{"formula": "amorphous HfO2 with 6.7 OH/nm²", "case": "reaction [C3H3N2]H* + HfCl4 → [C3H3N2]HfCl3* + HCl at a full inhibitor layer of imidazole (bound by imidazole + OH* → C3H3N2* + H2O; 3.3 per nm²), A = 1.19 nm² per cell", "xc": "optB88-vdW//r2SCAN+rVV10", "remark": "not checked against measurements; an unconfirmed saddle; one patch of a glass that a learned potential made", "transition-state energy (relative to the separated reactants) [eV]": -0.06, "activation barrier (from the adsorbed state) [eV]": 2.14}
{"formula": "clean TiN(100) surface", "case": "reaction [C6H6N]* + Ru(chd)(CO)3 → [C6H6N]Ru(chd)(CO)2* + CO (Ru(chd)(CO)3 = tricarbonyl(1,3-cyclohexadiene)ruthenium) at a full inhibitor layer of aniline (bound by aniline → C6H6N* + ½ H2; 4.5 per nm²), less one molecule per cell,, 1.78 nm² periodic slab, gas held at 10 Pa", "xc": "transition-state theory on optB88-vdW//r2SCAN+rVV10", "remark": "not checked against measurements; a spectator ligand has slipped on or left its metal; an unconfirmed saddle; with estimated vibrations", "log10 of the rate constant of the reaction from the adsorbed state in s⁻¹ (250 °C)": -9.1}
{"formula": "clean (110) surface of tungsten", "case": "reaction Ru(EtCp)2 → C14H17Ru* + H* (by C-H scission; Ru(EtCp)2 = bis(ethylcyclopentadienyl)ruthenium) at a full inhibitor layer of butanethiol (bound by BuSH → C4H9S* + ½ H2; 6.1 per nm²), less one molecule per cell,, 1.48 nm² periodic slab, gas held at 10 Pa", "xc": "transition-state theory on rev-vdW-DF2//r2SCAN+rVV10", "remark": "not checked against measurements; an unconfirmed saddle; assumes that the H is carried off; the reference layer relaxed to a lower form; with estimated vibrations", "log10 of the net rate per site in s⁻¹, ignoring competing reactions (150 °C)": -12.5, "log10 of the net rate per site in s⁻¹, ignoring competing reactions (250 °C)": -10.4, "log10 of the net rate per site in s⁻¹, ignoring competing reactions (350 °C)": -9.0}
{"formula": "α-cristobalite SiO2(101) (Si-H coverage 4.9 nm⁻²)", "case": "methoxo(methyl)bis(methylcyclopentadienyl)hafnium adsorbed, A = 1.63 nm² per cell", "xc": "transition-state theory on optB88-vdW//r2SCAN+rVV10", "remark": "not checked against measurements", "log10 of the rate constant of molecular desorption in s⁻¹ (150 °C)": 9.5, "log10 of the rate constant of molecular desorption in s⁻¹ (250 °C)": 11.1, "log10 of the rate constant of molecular desorption in s⁻¹ (350 °C)": 12.3, "log10 of the rate constant of molecular desorption in s⁻¹ (450 °C)": 13.0}